First-principles data

## orthorhombic CdBe2Se3 (Cmc21, #36), temperature: 900, bands: hse06, doping: 20
Boltzmann transport at a constant relaxation time (r2SCAN's bands fitted to HSE06's, with spin-orbit coupling) results
constant-relaxation-time thermoelectric power for 10²⁰ electrons/cm³ at 900 K: -175 μV/K
conductivity effective mass at an electron concentration of 10²⁰ cm⁻³ and 900 K: 0.51 m_e
Fermi surface complexity factor at 900 K for an electron concentration of 10²⁰ cm⁻³: 1.1
peak thermoelectric power factor (PF) for electrons at 900 K with a constant relaxation time of 10 fs: 37.0 μW/(cm K²)
maximum n-type power factor along the best axis at 900 K (τ = 10 fs): 52.7 μW/(cm K²)
best-to-worst-axis S²σ ratio at 900 K, at the electron concentration that maximises the best-axis S²σ: 2.7